Simulation summary

| compound | system | method | remark | r‡(N-Hf), longer of two cleaved bonds [angstrom] | lower bound for the TS imaginary mode (magnitude) [cm⁻¹] |
|---|---|---|---|---|---|
| aminated monoclinic HfO2(001) with bridging NH2 at 3.8 per nm² and bridging OH at 3.8 per nm² | etch step *Hf + *NH2 + HCl(g) + H2O(g) → *Hf-Cl + H2O(g) + NH3(g) (HCl turning NH2 into NH3, with H2O as the proton's relay), simulation cell with a 1.06 nm² cross-section parallel to the surface | r2SCAN+rVV10 | the surface is metastable, as it has a lower form | 2.38 | 56 |